Computed values

With r²SCAN+rVV10, we obtain for the band of the Si-O stretch of OH bonded to Si (mixed with the Si-O stretch of O bonded to Hf and Si; motion of the slab's own bonds; 2 modes per cell) at the reacting site after the step O-H* + O-Hf(C5H5)(NMe2)2* → (O)2Hf(C5H5)(NMe2)* + HNMe2 (earlier: HfCp(NMe2)3 binds at O-H and loses NMe2 as HNMe2) on amorphous SiO2 with 4.1 OH per nm² (1.5 nm² cell) (remark: such values missed their lab check in r2SCAN+rVV10; one small patch, and a learned potential made the glass; the product may have lower forms) a harmonic wave number of the lowest-energy mode in the band of 965 cm-1 and a harmonic wavenumber of the highest mode in the band of 987 cm-1.